DFT results

bare α-Al2O3(0001), surface Al atom (bonded to 3 O, and to C of the adsorbate; 0.7 Å above the adsorbate-free surface's top heavy atom) beside reacted SiMe3(OMe) (split into C3H9OSi (on Al and O) and CH3 (on Al)), coverage 0.73 per nm² / PBEsol ΔSCF on r2SCAN+rVV10 geometries (remark: its lab check passed, but had no case like this; other products may be lower) / ΔBE(Al 2p3/2) vs. the substrate peak: -0.57 eV